HSE gives Sr3GeBr2 (#71) a computed E_g (direct) of 0.46 eV.
r²SCAN gives Ca3Ag4Al5Si2 (#71) a magnetic moment of 0.0 μ_B/atom.
r²SCANh predicts that BaGe2 (barium digermanide) (#62) has a formation energy from the elements of -0.6 eV per atom.
HSE predicts that AgMgGaSe3 (#9) has a computed E_g (direct) of 2.14 eV.
r²SCAN predicts that Sr2Bi (#139) has a bulk elastic modulus of 27 GPa.
r²SCAN predicts that FeIr3 (Pm-3m) has a magnetic moment of 0.0 μ_B/atom.
r²SCAN gives the (01-12) surface of RbBaI3 (R-3) a surface energy σ of 0.1 J/m².
r²SCAN+U predicts that SnVO(PO4) (#2) has a density of 4.60 g/cm³ and a decomposition energy ΔE_d (compound minus competing phases) of -4 meV atom⁻¹.
r²SCAN predicts that Heusler Pd2TiAl has a formation energy from the elements of -0.8 eV per atom.
r²SCAN gives Ta2Be17 (#166) a formation energy from the elements of -0.2 eV per atom.
r²SCAN predicts that rock salt manganese mononitride has a V/N of 9 A^3/atom.
r²SCAN+rVV10 gives Mg3O2(OH)2 (#164) a formation energy from the elements of -2.4 eV per atom.